Calculated properties

According to BEEF-vdW, a neutral Ni-on-Zr antisite in Zr3Ni4Si2 (P31m) (27-atom cell, from the pure elements) (remark: doubtful: it includes the strain energy of another functional's geometry) has a formation energy of 1.72 eV.
At the r²SCAN level, a neutral Ga vacancy (VGa) in Ca3Pd2Ga3Ge (P31m) (27 atoms per supercell, pure elements as reference) shows a formation energy of 1.02 eV.
According to GGA-PBEsol, a neutral Al vacancy (VAl) (site 2 of 5) in Sc2InAl5N8 (Pm) (32 atoms per supercell, pure elements as reference) has a formation energy of 9.18 eV.
At the vdW-DF-cx level, a neutral H interstitial defect (H(i)) in CoPtNi6 (P-6m2) (24 atoms per supercell, pure elements as reference) (remark: doubtful: it includes the strain energy of another functional's geometry) shows a formation energy of -0.09 eV.
At the PET-OMAD-S (machine-learned potential) level, a neutral Zr vacancy (VZr) in ordered Hf0.5Zr0.5 (P-6m2) (+3% biaxial (0001) strain, 36-atom supercell, Hf-rich conditions) shows a formation energy of 2.37 eV.
According to GGA-PBEsol, a neutral B-on-As antisite (BAs) in AlB2PAs2 (Imm2) (30 atoms per supercell, pure elements as reference) has a formation energy of 2.49 eV.
According to rev-vdW-DF2, a neutral Ba vacancy in BaAu2SiSe4 (I222) (32-atom cell, from the pure elements) (remark: doubtful: it includes the strain energy of another functional's geometry) has a formation energy of 6.02 eV.
According to DFT-LDA, a neutral Se vacancy (VSe) (site 1 of 5) in ZrPt3Se5Te3 (P3m1) (36 atoms per supercell, pure elements as reference) (remark: doubtful: it includes the strain energy of another functional's geometry) has a formation energy of 2.00 eV.
At the vdW-DF level, a neutral Y-on-Zn antisite in Y3Zn2Si4 (C2/m) (27-atom cell, from the pure elements) (remark: doubtful: it includes the strain energy of another functional's geometry) shows a formation energy of 3.25 eV.
According to r²SCAN+D3(BJ), a neutral Cu interstitial in CdHgTe2 (P3121) (36-atom cell, from the pure elements) has a formation energy of 1.22 eV.
According to PET-OMAD-S (machine-learned potential), a neutral S vacancy in PtRh2S4 (I41/amd) (28-atom cell, from the pure elements) has a formation energy of 2.34 eV.
At the DFT-LDA level, a neutral Hg vacancy (VHg) (site 2 of 2) in CdHg2Zn3Te6 (Cm) (36 atoms per supercell, pure elements as reference) (remark: doubtful: it includes the strain energy of another functional's geometry) shows a formation energy of 2.02 eV.